First-principles data

| crystal | case | theory | average La-O bond distance [Å] | average La-N bond distance [Å] | shortest H···H contact between neighboring molecules [Å] | shortest intermolecular carbon–hydrogen contact distance [Å] | shortest intermolecular oxygen–hydrogen contact distance [Å] | shortest intermolecular lanthanum–carbon contact distance [Å] |
|---|---|---|---|---|---|---|---|---|
| solid La(thd)3(bipy) | P-1 molecular solid, 2 f.u. in each primitive cell, hypothetical packing borrowed from the analogous dysprosium compound | rev-vdW-DF2 | 2.457 | 2.737 | 2.04 | 2.75 | 2.53 | 4.26 |